BaTl2MoWO8 (space group R3m) by SevenNet-0 (machine-learned potential) (remark: doubtful: the cell and its end members may not have kept one structure) => energy relative to the composition-weighted average of BaTl2Mo2O8 and BaTl2W2O8 in their R-3m forms 0.184 meV atom⁻¹